Computed values

At the GFN1-xTB (tight binding) level, SnSi2 [I41/amd] (-0.8% biaxial strain in the (110) plane) shows an energy relative to the unstrained cell of 0.987 meV/atom and a mean in-plane stress, positive in tension of -0.796 GPa. According to DFT-PBEsol, orthorhombic Hf4CN3 [Cmmm] has an elastic Debye temperature of 532.9 K. At the vdW-DF-cx level, orthorhombic Nb4MoN5 [Amm2] shows an energy of formation of -1.47 eV per atom. According to DD-RSH-CAM+SOC, trigonal Lu2O2Te [P-3m1] (+1% biaxial strain in the (10-10) plane, other dimensions held) has a theoretical smallest direct gap of 1.052 eV. At the r²SCAN+SOC level, Ag2TlBiCl6 [R3] (+3% biaxial strain in the (0001) plane, other dimensions held) shows an energy relative to the unstrained cell of 8.810 meV/atom and a mean in-plane stress, positive in tension of 1.521 GPa. At the hybrid DFT (HSE06) level, wurtzite aluminum nitride shows a theoretical band gap of 5.62 eV. In the lab, it shows a band gap of 6.28 eV. At the PET-OMat-S (machine-learned potential) level, trigonal Pt3CuAl2 [P3m1] (remark: without LO-TO splitting) shows a top optical phonon of 386 cm⁻¹. At the DFT-PBEsol level, monoclinic RbC2N2Br [C2/m] (remark: without LO-TO splitting) shows a top optical phonon of 2138 cm⁻¹.